Calculated properties

Within r²SCAN+rVV10, the band of the N-C stretch of CH2 bonded to C and N (mixed with the rock of CH3 bonded to C; C-C stretch of CH3 bonded to C; the lower in wavenumber of 2 such; one mode per cell) at the reacting site before the step (O)2Hf(NEtMe)2* + H2O → (O)2Hf(NEtMe)(OH)* + HNEtMe (earlier: Hf(NEtMe)4 binds at O-H and loses NEtMe as HNEtMe, then the grafted group loses NEtMe as HNEtMe to another O-H) on amorphous SiO2 with 4.1 OH/nm² (cell area 1.5 nm²) (remark: such values missed their lab check in r2SCAN+rVV10; one small patch, and a learned potential made the glass) is found to have a vibrational frequency in the harmonic approximation of 890 1/cm and a harmonic band position after H → D exchange of 721 1/cm.